DFT results

r²SCAN+U, with HSE06's ε∞ predicts that Fe1 Gd1 O3 in R3c, no. 161 has a highest Γ-point phonon frequency including LO–TO splitting of 673 cm-1.

r²SCAN+U, with HSE06's ε∞ gives O4 Ti1 V1 in I4_1md, no. 109 a highest Γ-point phonon frequency including LO–TO splitting of 868 cm-1 and a refractive index for light polarised along the slowest principal axis of 2.64.

r²SCAN+U, with HSE06's ε∞ gives Ca3 Fe7 O24 Si6 in C2, no. 5 a highest Γ-point phonon frequency including LO–TO splitting of 1003 cm-1 and a refractive index for light polarised along the slowest principal axis of 1.92.

r²SCAN+U, with HSE06's ε∞ predicts that Fe1 Nb1 O4 in P-42_1m, no. 113 has a highest Γ-point phonon frequency including LO–TO splitting of 829 cm-1.

r²SCAN+U, with HSE06's ε∞ gives Co1 O8 Sn1 Ta2 in C2/c, no. 15 a highest Γ-point phonon frequency including LO–TO splitting of 837 cm-1 and a Δn(0) of 0.82.

r²SCAN+U, with HSE06's ε∞ predicts that columbite-type NiV2O6 has a highest Γ-point phonon frequency including LO–TO splitting of 918 cm-1 and a Δn(0) of 1.24.

r²SCAN+U, with HSE06's ε∞ gives Cr4Ti5GeO18 in P-1 a highest Γ-point phonon frequency including LO–TO splitting of 870 cm-1 and a Δn(0) of 1.84.

r²SCAN+U, with HSE06's ε∞ gives triclinic FeVO4 a highest Γ-point phonon frequency including LO–TO splitting of 1039 cm-1 and a Δn(0) of 0.34.